Calculated properties

B1 aluminum nitride, (001) surface, 10.1 Å thick layer
functional: HSE
electron affinity: 1.3 eV
measured: AlN (wurtzite, P63mc): electron affinity = 1.9 eV (298 K)